Calculated properties

vacant O site near the boundary between non-crystalline SiO2 and non-crystalline InGaZnO4 (model 2) (1.8 Å into the amorphous SiO2 from interface 1, total charge 0, reaction: Si-Si + HCl → Si-Cl + H-Si) was studied in RPBE (remark: one path at one site in one model; may include a change elsewhere in the stack; not checked against measurements), where its initial-state energy, EIS, with the lone neutral site and HCl in the gas phase as the energy zero equals 1.87 eV, its TS energy referenced to the separated reactants, neutral site and gas-phase HCl equals 2.33 eV and its EFS − E(site⁰) − E(HCl, gas) equals -0.60 eV.